Q: What does r2SCAN give for HfZr3SiC2 [Cmcm]?
A: The density of states within about 0.4 eV of the Fermi level is 0.430 states/eV per atom.